First-principles data

compound; symmetry; functional; result
Pt7TaSr2P3; I-4m2; r2SCAN; "mean Bader charge on strontium atoms 1.42 e; mean Bader charge on tantalum atoms 1.87 e; mean Bader charge on platinum atoms -0.57 e; mean Bader charge on phosphorus atoms -0.24 e"
Y5As4S; I4/m; r2SCAN; "mean Bader charge on yttrium atoms 1.82 e; mean Bader charge on arsenic atoms -1.89 e; mean Bader charge on sulfur atoms -1.55 e"
CsCu(SO4)2; P-1; r2SCAN; "mean Bader charge on cesium atoms 0.93 e; mean Bader charge on copper atoms 1.40 e; mean Bader charge on sulfur atoms 4.05 e; mean Bader charge on oxygen atoms -1.31 e"
C13H13F2IN2; P-1; r2SCAN+rVV10; "mean Bader charge on carbon atoms 0.23 e; mean Bader charge on hydrogen atoms 0.06 e; mean Bader charge on nitrogen atoms -1.30 e; mean Bader charge on iodine atoms 0.23 e; mean Bader charge on fluorine atoms -0.69 e"
BeP2; C2/c; r2SCAN; "mean Bader charge on beryllium atoms 1.60 e; mean Bader charge on phosphorus atoms -0.80 e"
AlAu2Ba6; Fmmm; r2SCAN+rVV10; "mean Bader charge on barium atoms 0.81 e; mean Bader charge on gold atoms -1.67 e; mean Bader charge on aluminum atoms -1.54 e"
T′-CuSm2O4; -; r2SCAN+U; "mean Bader charge on samarium atoms 2.17 e; mean Bader charge on copper atoms 1.05 e; mean Bader charge on oxygen atoms -1.35 e"
Pa3LiRb4Te8; R-3m; r2SCAN+rVV10; "mean Bader charge on rubidium atoms 0.77 e; mean Bader charge on lithium atoms 0.91 e; mean Bader charge on protactinium atoms 1.87 e; mean Bader charge on tellurium atoms -1.20 e"
SnYCa2N; P4/mmm; r2SCAN; "mean Bader charge on calcium atoms 1.35 e; mean Bader charge on yttrium atoms 1.71 e; mean Bader charge on tin atoms -2.37 e; mean Bader charge on nitrogen atoms -2.03 e"
In3Ni2Ca; Cmcm; r2SCAN; "mean Bader charge on calcium atoms 1.34 e; mean Bader charge on nickel atoms -0.57 e; mean Bader charge on indium atoms -0.07 e"
Zr5FePt2; Pbam; r2SCAN; "mean Bader charge on zirconium atoms 1.39 e; mean Bader charge on iron atoms -2.12 e; mean Bader charge on platinum atoms -2.40 e"
InPtTe; Pca21; r2SCAN; "mean Bader charge on platinum atoms -0.82 e; mean Bader charge on indium atoms 0.76 e; mean Bader charge on tellurium atoms 0.06 e"